Computed values

PET-OMat-S (machine-learned potential) run on tetragonal Np2Te5 (neptunium telluride) (P4_2/nmc, #137), +1.5% uniaxial strain along [110], other dimensions held finished: E_strain = 1.765 meV atom⁻¹, uniaxial stress (tension positive) = 1.272 GPa
PET-OMat-S (machine-learned potential) run on monoclinic HfTaW2C4 (hafnium tantalum tungsten carbide) (C2/m, #12), -0.8% biaxial strain in the (001) plane finished: E_strain = 2.993 meV atom⁻¹, average in-plane normal stress (+ tensile, − compressive) = -5.400 GPa
SevenNet-l3i5+D3(BJ) (machine-learned potential) run on monoclinic niobium diarsenide (C2/m, #12), -3% biaxial strain in the (100) plane, other dimensions held finished: E_strain = 33.02 meV atom⁻¹, average in-plane normal stress (+ tensile, − compressive) = -10.54 GPa
HSE run on LaAu6Si2 (P4/mmm), +1.6% biaxial strain in the (001) plane (remark: doubtful) finished: E_strain = 1.403 meV atom⁻¹
MACE-MPA-0 (machine-learned potential) run on tetragonal Nb5Mo intermetallic (P4/mmm, #123), +3.6% shear strain between [001] and [110] finished: E_strain = -0.112 meV atom⁻¹, τ = 0.019 GPa
rigid-ion Morse (force field) run on orthorhombic dimagnesium titanate (Imma, #74), -1.6% biaxial strain in the (010) plane finished: E_strain = 4.893 meV atom⁻¹, average in-plane normal stress (+ tensile, − compressive) = -4.540 GPa
PET-MAD-S 1.6 (machine-learned potential) run on Hf2ZrTiN4 (C2/m), -1.5% biaxial strain in the (100) plane finished: E_strain = 6.093 meV atom⁻¹, average in-plane normal stress (+ tensile, − compressive) = -5.799 GPa
PET-MAD-S 1.6 (machine-learned potential) run on rhombohedral Na2SrBe2F8 (sodium strontium beryllium fluoride) (R-3m, #166), +3.6% shear strain between [11-20] and [1-100] finished: E_strain = -4.029 meV atom⁻¹, τ = 0.620 GPa
r²SCAN+SOC run on tetragonal YPd5Al4 intermetallic (P4/mmm, #123), +1.5% uniaxial strain along [100], other dimensions held (remark: doubtful: the k-mesh, or the interpolation on it, may be too coarse) finished: E_strain = 2.112 meV atom⁻¹, uniaxial stress (tension positive) = 2.817 GPa
MACE-MPA-0 (machine-learned potential) run on tetragonal Cu6TaVTe8 (copper tantalum vanadium telluride) (P-4m2, #115), +1% biaxial strain in the (110) plane finished: E_strain = 0.995 meV atom⁻¹, average in-plane normal stress (+ tensile, − compressive) = 0.585 GPa
GGA-PBEsol run on monoclinic ZrTi2VC4 (zirconium titanium vanadium carbide) (C2/m, #12), -3.6% biaxial strain in the (001) plane, other dimensions held finished: E_strain = 61.77 meV atom⁻¹, average in-plane normal stress (+ tensile, − compressive) = -28.75 GPa
PET-MAD-S 1.6 (machine-learned potential) run on hexagonal ScCuPb intermetallic (P-62m, #189), +1.6% biaxial strain in the (10-10) plane, other dimensions held finished: E_strain = 6.292 meV atom⁻¹, average in-plane normal stress (+ tensile, − compressive) = 3.086 GPa
GGA-PBEsol run on monoclinic In2Al6As6BiSb (Cm, #8), +4.5% shear strain between [100] and [010] finished: E_strain = 4.013 meV atom⁻¹, τ = 1.103 GPa
PET-OMAD-S (machine-learned potential) run on orthorhombic Pb2SnS3 (lead tin sulfide) (Pmmn, #59), +1% biaxial strain in the (001) plane, other dimensions held finished: E_strain = 2.252 meV atom⁻¹, average in-plane normal stress (+ tensile, − compressive) = 1.399 GPa
Stillinger-Weber (force field) run on rhombohedral ordered Cd0.75Hg0.25S0.5Se0.5 (R3m, #160), +1.6% biaxial strain in the (11-20) plane finished: E_strain = 4.722 meV atom⁻¹, average in-plane normal stress (+ tensile, − compressive) = 1.782 GPa
r²SCAN run on MgCd3Zn2S6 (P3m1), -3% biaxial strain in the (11-20) plane, other dimensions held (remark: doubtful: two programs disagree under PBEsol) finished: E_strain = 21.46 meV atom⁻¹